Computed values

a Si dangling bond (backed by one Ge, one O and one Si) with added CH3 near the interface of HfO2/SiO2 on Si0.75Ge0.25(001) strained to Si, 0.6 Å into the Si0.75Ge0.25 from interface 1, the upper (001) face of Si0.75Ge0.25 against SiO2; HISS (remark: one site in one model; the site was built around H, so may be tight; a lower structure may be missing; not checked against measurements); passivation reaction energy (negative if exothermic) exchanging atoms with graphite and H2 molecules (Fermi level at mid-gap of Si0.75Ge0.25): -1.77 eV; passivation reaction energy (negative if exothermic) from CH4, releasing 1/2 H2 (Fermi level at mid-gap of Si0.75Ge0.25): -0.31 eV